Calculated properties

amorphous phase of InGaZnO$_4$ (3 K/ps quench), Zn atom (bonded to 5 O at 2.00 to 2.30 Å), defect-free, quenched sample 8 by HSE06 on r2SCAN geometries (remark: such values missed their lab check; a learned potential made the glass) -> ⁶⁷Zn quadrupole coupling constant (C_Q) -21.1 MHz